Simulation summary

[rev-vdW-DF2] PF3/RhSi(011) (MnP-type, b < a < c setting, Si-terminated) with 15.2 Si/nm² preadsorbed, 1.58 nm² of surface per periodic cell: d_max(F-P) within the adsorbate = 1.60 Å